a (100)-oriented Th$_{2}$CoN$_{3}$ surface (space group No. 71) (7.0 Å thick layer) was studied in PBEsol, where its magnetic moment equals 0.08 μB/atom.